Simulation summary

compound	system	theory	remark	quadrupole coupling C_Q of ²H [MHz]	field-gradient asymmetry η
low-density a-InGaZnO₄ (ρ = 4.75 g/cm³)	H atom (of a hydroxyl; nearest O at 0.982 and 1.80 Å; its O has Ga at 1.96 Å (which has 4 O), In at 2.20 Å (6 O), In at 2.49 Å (6 O)) at interstitial H (charge +1; as a hydroxyl; nearest metals Zn at 2.4 Å, Ga at 2.5 Å, Ga at 2.6 Å, In at 2.8 Å and In at 3.0 Å)	LAK on r²SCAN geometries	such values missed their lab check, which had only other elements; a learned potential made the glass; includes a lasting rearrangement of the glass	0.234	0.07